First-principles data

| Formula | Space group | System | Method | Remark | Result |
|---|---|---|---|---|---|
| orthorhombic Hf₀.₅Zr₀.₅O₂(100) slab supported on non-crystalline SiO₂ | - | Zr atom (bonded to 6 O at 2.13 to 2.74 Å; 1.7 Å from the defect's centre; 3.8 Å into the orthorhombic Hf0.5Zr0.5O2 from the interface) at an O vacancy (charge -2; 3.0 Å into the orthorhombic Hf0.5Zr0.5O2 from the interface) in a stack | HSE06 ΔSCF | atoms' shifts narrowly missed their lab check; one small model of the interface; the alloy is an ordered stand-in | EB(Zr 3d, with defect) − EB(Zr 3d, same atom without defect) -2.64 eV |
| monoclinic ZrO2 | P21/c | Cl on O's site next to a vacancy of O, charge +1, on the O site with 3 Zr at 2.05 to 2.16 Å, atom: Zr with 5 O at 2.06 to 2.24 Å and 1 Cl at 2.53 Å, 2.1 Å from the defect | PBEsol ΔSCF on r2SCAN geometries | such values missed their lab check, which had only other elements | Zr 3d core-electron binding energy shift (ΔCEBE) relative to the pristine lattice -0.51 eV |
| bixbyite In2O3 | Ia-3 | Ga on In's site next to Zr on In's site, charge +1, on the In site with 6 O at 2.18 Å and the In site with 6 O at 2.13 to 2.23 Å, atom: Zr with 6 O at 2.07 to 2.20 Å, part of the defect | HSE06 ΔSCF on r2SCAN geometries | such values missed their lab check, which had only other elements | Zr 3d core-level binding energy shift relative to substitutional Zr on the In site in charge state +1 -0.02 eV |